Crystal  Case  Functional  Remark  Arrhenius E_a of the reaction from the adsorbed state at 250 °C [eV]  log10 of the rate constant from the adsorbed state in s⁻¹ at 250 °C
methylated amorphous SiO2 (a model of SiOCH), with 2.8 Si-CH3 and 1.4 OH per nm²  reaction O-H* + Ru(acac)3 → O-Ru(acac)2* + Hacac (Ru(acac)3 = tris(acetylacetonato)ruthenium) at a full inhibitor layer of (dimethylamino)trimethylsilane (bound by SiMe3(NMe2) + H* → SiC3H9* + C2H7N; 0.7 per nm²), 1.45 nm² cell, gas at 10 Pa  transition-state theory on HSE06-D3(BJ)//r2SCAN+rVV10  not checked against measurements; an unconfirmed saddle; crowded by its periodic images; one patch of a glass that a learned potential made; the slab may have a lower form; with estimated vibrations  1.75  -6.6